First-principles data

At the rev-vdW-DF2//r2SCAN+rVV10 level, PF5 adsorbed on α-cristobalite SiO2(101) with 4.9 single silanols per nm² (coverage 0.61 per nm², reacted: split into POHF4 (with OH from the surface, unbound) and F (on Si), 1 P-F bond opened) (remark: the same calculation in r2SCAN+rVV10 missed its lab check; other products may be lower) shows an energy change on reactive adsorption of the gas-phase molecule (negative if exothermic) of -1.03 eV.
According to rev-vdW-DF2//r2SCAN+rVV10, C<sub>2</sub>H<sub>4</sub> on the Si(100)-(2×1):Cl surface, one Cl on every dimer atom (coverage 0.85 per nm², reacted: 2 of its C on 1 Si, inserted into a surface bond, and in the surface 1 Si-Si bond opened) (remark: not checked against measurements; other products may be lower) has an energy change on reactive adsorption of the gas-phase molecule (negative if exothermic) of -0.50 eV.
According to ωB97M-V//r2SCAN+rVV10, H<sub>2</sub>S/m-ZrO<sub>2</sub>(001) (clean surface) (coverage 0.93 per nm², reacted: split into SH (on Zr) and H (on O), 1 S-H bond opened) (remark: not checked against measurements; the surface is metastable, as it has a lower form; other products may be lower) has an energy change on reactive adsorption of the gas-phase molecule (negative if exothermic) of -2.57 eV.
According to ωB97M-V//r2SCAN+rVV10, SiMe2(NMe2)2 adsorbed on bare monoclinic HfO2(-111) (coverage 0.76 per nm², reacted: split into SiC4H12N (on Hf and O) and C2H6N (on Hf), 1 Si-N bond opened) (remark: not checked against measurements; other products may be lower) has an energy change on reactive adsorption of the gas-phase molecule (negative if exothermic) of -2.84 eV.